Calculated properties

Calculations on Cl substituting for one Si atom at a depth of 5.0 Å in Ni/Si-terminated NiSi(010) (lattice parameters b < a < c) with rev-vdW-DF2 (remark: this method missed its lab check on pure metals) yield an incorporation energy of Cl in place of Si (Cl supplied by gaseous HCl minus ½ H<sub>2</sub>, displaced atom going to crystalline Si) of 2.96 eV.
Calculations on splitting of CoH(PF<sub>3</sub>)<sub>4</sub>* into CoH(PF<sub>3</sub>)<sub>3</sub>* + PF<sub>3</sub>* on the mixed aluminum/cobalt-terminated CoAl(110) surface with RPBE//rev-vdW-DF2 (remark: only an estimate, as no saddle converged; a reactant or product has no intact minimum; further bonds break past the saddle) yield a transition-state energy relative to the gas-phase reactant of 2.34 eV.
Calculations on a Ga atom (neighbours O at 1.88, 1.89, 1.90, 1.95 and 2.01 Å; nearest metal Ga at 2.83 Å; 4.64 Å from the defect) at interstitial H (charge 0; as a hydroxyl; nearest metals Ga at 2.1 Å, Ga at 2.4 Å, In at 2.7 Å, Ga at 2.7 Å and Ga at 3.3 Å) in amorphous In-Ga oxide (In:Ga = 1:5) with r2SCAN meta-GGA (remark: a learned potential made the glass; this form is never the stable one in HSE06) yield a site-projected s spin magnetisation (PAW sphere) of 0.005 electrons, an on-site p spin magnetisation within the PAW radius of 0.004 electrons and an on-site d spin population (PAW sphere) of 0.002 electrons.
With r2SCAN meta-GGA, we obtain for an In atom (neighbours O at 2.05, 2.12, 2.18, 2.21, 2.30 and 2.55 Å; nearest metal Ga at 3.15 Å; 5.31 Å from the defect) at an O vacancy holding one H (charge 0; as H on metal; the missing O was bonded to 1 In and 3 Ga; nearest metals Ga at 2.1 Å, In at 2.1 Å, Ga at 2.3 Å, Ga at 2.4 Å and Ga at 3.3 Å) in amorphous In-Ga oxide (In:Ga = 1:2) (remark: a learned potential made the glass; this form is never the stable one in HSE06) a site-projected s spin magnetisation (PAW sphere) of 0.001 electrons, an on-site p spin magnetisation within the PAW radius of 0.001 electrons and an on-site d spin population (PAW sphere) of 0.000 electrons.
Calculations on a Ga atom (bonded to 4 O; to 5 O without the defect; 2.50 Å from the defect) at an O vacancy holding one H (charge +1; as H on metal; the missing O was bonded to 1 In, 2 Ga and 1 Zn; nearest metals Ga at 1.8 Å, In at 2.0 Å, Ga at 2.5 Å, Zn at 2.6 Å and Ga at 3.7 Å) in non-crystalline In–Ga–Zn oxide with [In]:[Ga]:[Zn] = 1:2:1 with HSE06 on r2SCAN geometries (remark: such values missed their lab check; a learned potential made the glass) yield a ⁷¹Ga NMR quadrupolar coupling parameter C_Q of -25.0 MHz.
Calculations on the mean spectrum of 8 random O atoms in non-crystalline In–Ga–Zn oxide with [In]:[Ga]:[Zn] = 10:1:1 (melt-quench model no. 1, without defects, 1 eV smearing, energy calibration from the experimental ZnO peak position) with r2SCAN with a full core hole (remark: such values missed their lab check; a learned potential made the glass) yield a rising-edge energy at 0.25 Mb in the O K-edge absorption spectrum of 531.47 eV, an intensity-weighted mean energy of the O K-edge absorption (528–548 eV) of 538.28 eV, a position of the 1st of 2 absorption peaks at the O K edge of 533.3 eV and an O K-edge NEXAFS peak energy (2nd peak out of 2) of 538.2 eV.
With ωB97M-V//ωB97X-D3(BJ), we obtain for dissociative ionization of gaseous CHF<sub>2</sub>CH<sub>2</sub> into C<sub>2</sub>H<sub>3</sub>F + F⁺ + 2 e⁻ by electron impact (parent molecule: 2,2-difluoroethyl radical) (remark: not checked against measurements) a thermochemical reaction threshold ΔE(0 K) of 19.70 eV.
With ωB97M(2)//PBE0-D3(BJ), we obtain for the gas-phase reaction Ir(iPr-amd)(cod) + NH3 → Ir(NH2)(cod) + HiPr-amd (cod: 1,5-cyclooctadiene, iPr-amd: N,N'-diisopropylacetamidinato) (remark: not checked against measurements; a species has a lower, rearranged form) a ΔH(298 K) of reaction of 173.5 kJ mol⁻¹.
Calculations on MoF6 adsorbed on amorphous Si<sub>3</sub>N<sub>4</sub> slab terminated by F (4.3 per nm²) and NH (4.3 per nm²) (10 Pa gas pressure, 1.16 nm² cell) with transition-state theory on optB88-vdW//r2SCAN+rVV10 (remark: not checked against measurements; one patch of a glass that a learned potential made; the slab has a lower form) yield a log10 of the fractional coverage of physisorbed or chemisorbed intact molecules in equilibrium with the gas at 250 °C, not counting reactions of -10.0.
Calculations on the gas-phase formation of NbHF<sub>4</sub> and SiH<sub>3</sub>SiH<sub>2</sub>F from NbF<sub>5</sub> and Si<sub>2</sub>H<sub>6</sub> via ligand exchange with PW6B95-D3(BJ)//ωB97X-D3(BJ) (remark: not checked against measurements) yield a molar reaction enthalpy Δ<sub>r</sub>H at T = 298 K of 43.2 kJ mol⁻¹.
With scalar-relativistic Hartree-Fock, we obtain for a pair of neutral C and P atoms in vacuum (lowest-energy electronic solution found, head-on encounter, energy as E<sub>CM</sub>) (remark: not checked against measurements) a classical turning point at 1000 eV of 0.2968 Å and a classical turning point at 3000 eV of 0.1669 Å.
With B2GP-PLYP-D3(BJ)//ωB97X-D3(BJ), we obtain for the gas-phase dissociation GaMeF → GaF + CH3 (remark: not checked against measurements) a bond strength (BDE, 0 K) of 0.70 eV.
With CCSD(T)//ωB97X-D3(BJ), we obtain for the gas-phase electron-impact dissociative ionization Si(CF<sub>3</sub>)Cl<sub>2</sub> + e⁻ → CF<sub>3</sub>⁺ + SiCl<sub>2</sub> + 2e⁻ (remark: not checked against measurements) a thermochemical reaction threshold ΔE(0 K) of 10.73 eV.
With r2SCAN+rVV10, we obtain for polar orthorhombic (Pca21) Hf0.5Zr0.5O2 with Ce on 6.25% of the cation sites (clamped to the polar phase's (001) plane at 0% biaxial strain, in its own lowest orientation, one quasi-random Hf15Zr15Ce2O64 cell) (remark: not checked against measurements) a shortest lattice parameter of the pseudocubic cell of 5.067 Å, an intermediate axis length of the pseudocubic unit cell of 5.092 Å and a longest pseudocubic lattice constant of 5.270 Å.
Calculations on the reaction HfCl3* → HfCl2* + Cl* (further dissociation; following HfCl4 → HfCl3* + Cl*; the grafted Hf is bonded to two O of the surface) on unpassivated monoclinic HfO<sub>2</sub>(-111) surface (A = 1.31 nm² per surface cell) with transition-state theory on HSE06-D3(BJ)//r2SCAN+rVV10 (remark: not checked against measurements) yield a log₁₀ of the first-order rate constant for crossing the barrier from the start of the path, in s⁻¹, at 100 °C of 4.5, a log₁₀ of the first-order rate constant for crossing the barrier from the start of the path, in s⁻¹, at 200 °C of 6.1, a log₁₀ of the first-order rate constant for crossing the barrier from the start of the path, in s⁻¹, at 300 °C of 7.2 and a log₁₀ of the first-order rate constant for crossing the barrier from the start of the path, in s⁻¹, at 400 °C of 7.9.
Calculations on lanthanum substituting for carbon in 4H-CSi (4H crystal, -1 charged defect, La relaxes away from the C h-site) with DFT (PBEsol) (remark: from a small supercell, whose images affect the defect strongly) yield an interatomic distance between La and the 3rd through 4th nearest of the carbon atoms neighboring it or its unrelaxed position of 2.73 Å, a La–C bond-stretching force constant (3rd to 4th closest C atoms among the neighbours of La and of its original site) of 1.1 eV/Å², a lanthanum–silicon separation for the 4th closest Si in the combined coordination environment of La and its unrelaxed site of 2.74 Å and a k<sub>stretch</sub>(La–Si) for the 4th closest Si to La among those adjacent to it or to its initial site of 9.2 eV/Å².
With DD-RSH-CAM, we obtain for an interstitial chlorine atom in 3R-MoS<sub>2</sub> (remark: a lower state may be missing; this method missed its lab check) a highest thermodynamically stable charge state of 1 e and a lowest stable defect charge state of -1 e.
Calculations on a Zn atom (bonded to 4 O; 3.16 Å from the defect) at an O vacancy holding one H (charge +1; as H on metal; the missing O was bonded to 1 In and 3 Zn; nearest metals Zn at 1.9 Å, In at 2.1 Å, Zn at 2.3 Å, Zn at 2.8 Å and Zn at 3.2 Å) in amorphous In-Zn-O with In:Zn = 1:3 with HSE06 on r2SCAN geometries (remark: such values missed their lab check; a learned potential made the glass; the sign means little, as η is near 1) yield a ⁶⁷Zn C_Q of 22.5 MHz.
With optB88-vdW//rev-vdW-DF2, we obtain for SiHBr<sub>3</sub> on the Si-terminated (10-12) surface of TaSi<sub>2</sub> (remark: the same calculation in rev-vdW-DF2 missed its lab check) an adsorbate binding energy (negative = attractive) of -0.62 eV and an E<sub>form</sub> (ref. HBr(g), SiH<sub>4</sub>(g), H<sub>2</sub>(g)) of -2.98 eV.
With B3LYP-D4/C-PCM, we obtain for the fourth transition state in the aqueous cleavage of the Si-N bond of Si(OH)3-NHSi(CH3)3 (a cluster model of SiCN) by F⁻ (3 further explicit waters, etchant at 1 mol/L, associative path; at this point: Si-N breaks) a Si–N distance to the leaving group of 2.317 Å and a magnitude of the imaginary vibrational frequency of 136 cm-1.
Calculations on the reaction CH3OH* + O* → CH3O* + OH* on Ru(10-15) with optB88-vdW//rev-vdW-DF2 (remark: the same calculation in rev-vdW-DF2 missed its lab check; the barrier may be too low, as DFT didn't follow the whole path) yield an energy barrier measured from the isolated adsorbed reactants of 0.45 eV.
With r2SCAN + Boltzmann transport with a constant mean free path, we obtain for AgMo<sub>6</sub>Se<sub>8</sub> Chevrel phase (r²SCAN geometry) (remark: this method missed its lab check) an ordinary Hall coefficient for B ∥ a and ω<sub>cτ</sub> ≪ 1 at 295 K (R<sub>H</sub> < 0 for electrons) of -1.66 ×10⁻¹⁰ m³/C, a low-field ordinary R<sub>H</sub> (295 K, H ∥ c) of -6.15 ×10⁻¹⁰ m³/C and an orientationally averaged weak-field ordinary Hall coefficient at 295 K of -3.16 ×10⁻¹⁰ m³/C.
Calculations on a Zn atom (bonded to 5 O; to 4 O without the defect; 2.59 Å from the defect) at interstitial H (charge -1; as a hydroxyl; nearest metals Zn at 2.6 Å, Ga at 2.6 Å, In at 2.8 Å, Ga at 2.9 Å and Zn at 3.3 Å) in amorphous In-Ga-Zn oxide (In:Ga:Zn = 3:2:1) with r2SCAN meta-GGA (remark: not checked against measurements; a learned potential made the glass; metals trap two of the electrons, and in HSE06 such forms are almost never as stable as charge +1; includes a lasting rearrangement of the glass; without the cell's charged background, about 0.2 eV higher per unit of positive charge; with the core hole its sign may differ) yield an initial-state Zn 1s core-level shift (CLS) from the mean Zn binding energy in the defect-free film of -0.11 eV and a Zn 1s binding energy shift without final-state effects, relative to the same atom in the absence of the defect of -0.20 eV.
With RPBE-D3//r2SCAN+rVV10, we obtain for SiH2(NEt2)2 adsorbed on Si(111), with one H on each top Si atom (adsorbed as the whole molecule, 0.65 per square nanometre) (remark: not checked against measurements) an electronic adsorption energy ΔE<sub>ads</sub>, exothermic negative of -0.54 eV.